DFT results

Ta2Co3Sn [P63/mmc], (10-10) surface, 12.9 Å film / vdW-DF3-opt2 / density of states within about 0.2 eV of the Fermi level 1.283 states/eV per atom